antipolar orthorhombic (Pbca) HfO2 with Fe on 18.8% of the cation sites and compensating vacancies on 4.69% of the O sites, stress-free, one quasi-random Hf26Fe6O61 cell; r2SCAN+rVV10; Bader charge of Fe (average) 1.85 e; Bader charge of Hf (average) 2.72 e; Bader charge of O (average) -1.34 e